Simulation summary

Crystal; Space group; Case; Functional; Result
cubic CoO; Fm-3m, no. 225; -; DFT-r2SCAN; "⟨γ⟩_Wulff 0.986 J m⁻²; equilibrium crystal shape (ECS) flatness 1; equilibrium crystal shape (ECS) elongation 1; energy of formation for a particle 5 nanometres in size -0.989 eV atom⁻¹"
ZrNa2O3; C2/c, no. 15; -; the study of doping limits (r2SCAN, against HSE06's band edges); CBM energy minus n-type Fermi-level pinning energy 0.60 eV
VMgO2; R-3m, no. 166; -; r2SCAN+U; "maximum local magnetic moment 2.18 Bohr magnetons; spontaneous magnetization 0.00 T; energy change from FM to the most stable non-FM ordering -257 meV per magnetic atom"
olivine-type Mg2GeS4; -; neutral S vacancy, S-rich growth conditions; DFT-r2SCAN; defect formation enthalpy ΔHf 1.91 eV